{"formula": "chalcopyrite cadmium tin diarsenide", "case": "-0.5% equibiaxial strain in (100)", "xc": "r2SCAN+rVV10", "energy relative to the unstrained cell [meV/atom]": 0.316, "mean in-plane stress, positive in tension [GPa]": -0.360}
{"formula": "AlN", "sg": "Fm-3m", "case": "-1.6% uniaxial strain along [111]", "xc": "DFT-r2SCAN", "energy relative to the unstrained cell [meV/atom]": 4.984, "uniaxial stress, positive in tension [GPa]": -11.82}
{"formula": "3R-molybdenum(IV) sulfide", "case": "under uniaxial strain of +1% in the [0001] direction", "xc": "r2SCAN+D3(BJ)", "energy relative to the unstrained cell [meV/atom]": 0.121, "uniaxial stress, positive in tension [GPa]": 0.455}
{"formula": "AuAgCl6", "sg": "R-3", "case": "-1% biaxial strain in the (0001) plane", "xc": "DFT-PBEsol", "energy relative to the unstrained cell [meV/atom]": 0.366, "mean in-plane stress, positive in tension [GPa]": -0.150}
{"formula": "wurtzite zinc(II) sulfide", "case": "+1.5% shear, axes [0001] and [11-20]", "xc": "DFT-r2SCAN", "energy relative to the unstrained cell [meV/atom]": 0.385, "shear stress [GPa]": 0.433}
{"formula": "Mo2STe3", "sg": "P-3m1", "case": "-1% biaxial strain in the (0001) plane", "xc": "rVV10", "energy relative to the unstrained cell [meV/atom]": 2.464, "mean in-plane stress, positive in tension [GPa]": -1.643}
{"formula": "MgZn7O8 (magnesium zinc oxide)", "sg": "P3m1", "case": "+1.5% equibiaxial strain in (0001)", "xc": "rigid-ion Morse (force field)", "energy relative to the unstrained cell [meV/atom]": 2.663, "mean in-plane stress, positive in tension [GPa]": 2.318}
{"formula": "MgZn3O4 (magnesium zinc oxide)", "sg": "P-4m2", "case": "+1% equibiaxial strain in (001)", "xc": "DFT-PBEsol", "energy relative to the unstrained cell [meV/atom]": 0.633, "mean in-plane stress, positive in tension [GPa]": 0.908}
{"formula": "Sn3TeSe8", "sg": "R-3m", "case": "+0.75% shear strain between [11-20] and [0001]", "xc": "r2SCAN+D3(BJ)-ATM", "energy relative to the unstrained cell [meV/atom]": 0.033, "shear stress [GPa]": 0.054}
{"formula": "AuAlS2 (gold aluminum sulfide)", "sg": "C2/c", "case": "under biaxial strain of +1.5% in the (001) plane, other dimensions fixed", "xc": "PBEsol+D3", "energy relative to the unstrained cell [meV/atom]": 6.240, "mean in-plane stress, positive in tension [GPa]": 3.651}
{"formula": "ZnSnSb2", "sg": "I-42d", "case": "+1.2% biaxial strain in the (001) plane", "xc": "DFT-PBEsol", "energy relative to the unstrained cell [meV/atom]": 1.700, "mean in-plane stress, positive in tension [GPa]": 0.757}
{"formula": "LaLuCu2O2Se2", "sg": "P4mm", "case": "under uniaxial strain of -2.4% in the [100] direction", "xc": "DFT-PBEsol", "energy relative to the unstrained cell [meV/atom]": 4.322, "uniaxial stress, positive in tension [GPa]": -3.505}
{"formula": "ilmenite cadmium metastannate", "sg": "R-3", "case": "under uniaxial strain of +1.5% in the [11-20] direction", "xc": "OFR2", "energy relative to the unstrained cell [meV/atom]": 1.511, "uniaxial stress, positive in tension [GPa]": 2.569}
{"formula": "Li4NCl", "sg": "R-3m", "case": "-1% equibiaxial strain in (0001)", "xc": "DFT (LDA)", "energy relative to the unstrained cell [meV/atom]": 1.095, "mean in-plane stress, positive in tension [GPa]": -1.336}
{"formula": "Zn2STe", "sg": "R3m", "case": "+3.6% shear, axes [0001] and [1-100]", "xc": "DFT-PBEsol", "energy relative to the unstrained cell [meV/atom]": 2.272, "shear stress [GPa]": 0.871}
{"formula": "Al2BP2As", "sg": "I-4m2", "case": "under uniaxial strain of +1% in the [100] direction", "xc": "DFT-r2SCAN", "energy relative to the unstrained cell [meV/atom]": 0.887, "uniaxial stress, positive in tension [GPa]": 1.584}